First-principles data

SrCaTeSe [R3m], holes
functional: HSE06 with spin–orbit coupling
highest power factor over relaxation time (300 K): 3.4 ×10¹⁰ W/(m K² s)
highest power factor over relaxation time (600 K): 11 ×10¹⁰ W/(m K² s)
highest power factor over relaxation time (900 K): 21 ×10¹⁰ W/(m K² s)

SrCuP2O7 [P2_1/c], at a temperature of 600 K
functional: r2SCAN
cubic forces at classical thermal displacements percent of harmonic: 20
four phonon percent of heat carrying phonons scattering: 14
tunnelling percent of conductivity: 41

BaAgSF [P4/nmm]
functional: r2SCAN
strongest Raman line: 63 cm-1
strongest Raman line percent of area: 37
strongest Raman line efficiency: 340 ×10⁻⁹ per cm per sr
total Raman efficiency: 910 ×10⁻⁹ per cm per sr
mean electronic permittivity: 4.69

rock-salt TiC [Fm-3m]
functional: r2SCAN
plasma energy: 3.8 eV
root mean square Fermi speed: 0.67 ×10⁶ m/s
coupling weighted logarithmic mean phonon energy: 50 meV
coupling weighted root mean square phonon energy: 58 meV
lambda times mean square phonon energy: 690 meV²
phonon energy below which half of lambda lies: 64 meV

epsilon-Ag3Sn
functional: r2SCAN
resistivity rise at 300 K: 0.34 % per K
resistivity at 77 K: 2.1 μΩ cm
resistivity of 8nm wire along best of three axes at 300 K: 20 μΩ cm
current weighted mean free path at 300 K: 14 nm
Drude lifetime at 300 K: 12 fs
electronic thermal conductivity by Wiedemann Franz at 300 K: 76 W/(m K)

pyrochlore Hg2Ni2OF6
functional: r2SCAN+U
highest phonon frequency: 537 cm-1
mean phonon frequency: 254 cm-1
Debye temperature of the mean phonon frequency: 486 K
widest phonon gap: 0 cm-1
zero point energy: 47.2 meV/atom
isochoric specific heat at 298 K: 0.365 J/(g K)

Ag2HgGeSeS3 [Cm]
functional: r2SCAN with spin–orbit coupling
remark: The undoped crystal's own electrons and holes change the coefficient by 10 μV/K or more up to 10¹⁹ per cm³ at 600 K and up to 10²⁰ at 900 K, and the second set's often at heavier doping and lower temperature too. Those values, of which some even have their sign reversed, hang on the gap, and on giving electrons and holes the same relaxation time. r2SCAN usually makes a gap too narrow. HSE06 gives these bands a gap of 1.04 eV
undoped carriers of each sign (300 K): 2.5e+15 per cm³
undoped carriers of each sign (600 K): 5.1e+17 per cm³
undoped carriers of each sign (900 K): 3.9e+18 per cm³

ordered Ga1.5Al0.5O3 [P-1], at a temperature of 600 K
functional: r2SCAN
frequency below which heat is carried (50%): 75 cm-1
frequency below which heat is carried (90%): 200 cm-1

CeSe2S [P2_1/m], at a temperature of 300 K
functional: r2SCAN+rVV10
lattice thermal conductivity (a): 2.7 W/(m K)
lattice thermal conductivity (b): 2.8 W/(m K)
lattice thermal conductivity (c): 0.68 W/(m K)

ordered Cd0.75Zn0.25O [P-43m], holes
functional: r2SCAN with spin–orbit coupling
remark: The undoped crystal's own electrons and holes change the coefficient by 10 μV/K or more up to 10¹⁹ per cm³ at 300 K, up to 10²⁰ at 600 K and up to 10²⁰ at 900 K, and the second set's often at heavier doping and lower temperature too. Those values, of which some even have their sign reversed, hang on the gap, and on giving electrons and holes the same relaxation time. r2SCAN usually makes a gap too narrow. HSE06 gives these bands a gap of 1.21 eV
Seebeck coefficient at 300 K (doping 1e+18 per cm³): 76 μV/K
Seebeck coefficient at 300 K (doping 1e+19 per cm³): 470 μV/K
Seebeck coefficient at 300 K (doping 1e+20 per cm³): 294 μV/K
Seebeck coefficient at 300 K (doping 1e+21 per cm³): 122 μV/K

BaAu2SiSe4 [I222], at a temperature of 600 K
functional: r2SCAN+rVV10
median speed (heat carriers along the worst direction): 0.81 km/s
median lifetime (heat carriers along the worst direction): 5.0 ps

Al2CrS4 [P-1], at 300 K
functional: r2SCAN
frequency below which heat is carried (50%): 112 cm-1
frequency below which heat is carried (90%): 279 cm-1